Computed values

crystal, functional, interfacial energy σ [J m⁻²]
AuCu deposited on BP(110), r²SCAN, 1.80
Pd3P on Ge(001), r²SCAN, 0.42
Ti2Cu3 on c-BN(001), r²SCAN, 2.99
Ti2AlC deposited on InAlAs2(001), r²SCAN, 0.07
"Hf3Si2 deposited on Si(001), with Zr segregation", r²SCAN, 0.70
Ti deposited on InAs(110), r²SCAN, -1.57
PdSn deposited on Ge(001), r²SCAN, 0.76
Nb3Au2 deposited on diamond(001), r²SCAN, 3.74
VSi2 on InGaAs2(001), r²SCAN, 1.49
TiGa3 on Si(001), r²SCAN, 1.11
Sb deposited on H-terminated diamond(111), r²SCAN, -0.85
Hf2Ni deposited on 3C-SiC(110), r²SCAN, 1.29
TiNiGa deposited on 3C-SiC(001), r²SCAN, 1.83
Ca5Si3 deposited on Si(111), r²SCAN, 0.46
ZrOs on Ga2AsP(001), r²SCAN, 0.82
ZrSi2 on AlAs(001), r²SCAN, 0.05
V3Si deposited on H-terminated diamond(111), r²SCAN, 1.43
TiAl deposited on AlAs(110), r²SCAN, 0.26
LuSi deposited on AlN(000-1), r²SCAN, 1.89
"Lu3Si5 on Si(111), with segregated Ge", r²SCAN, 0.26
NiAs deposited on AlP(001), r²SCAN, 1.16
Sn on ZnSe(001), r²SCAN, 0.42
PtSn deposited on Ge(110), r²SCAN, 0.51
MgIn deposited on AlGaN2(000-1), r²SCAN, 0.95
ScPt3 deposited on AlN(0001), r²SCAN, 1.97
Bi deposited on AlP(110), r²SCAN, 0.93
"Ni2Si deposited on Si(111), with B segregation", r²SCAN, 0.68
NiSb on Ga2AsP(001), r²SCAN, 0.93
ScSi on ZnS(001), r²SCAN, -0.95
"Ru2Si deposited on Si(110), with Sn segregation", r²SCAN, -0.15
Mo3Ge deposited on Ge(111), r²SCAN, 1.39
LaS on α-Ga2O3(0001), r²SCAN, -2.54